Cu2CdGeSe2Te2 in Fmm2 by vdW-DF3-opt2 → density of states within about 0.4 eV of the Fermi level 0.160 states/eV per atom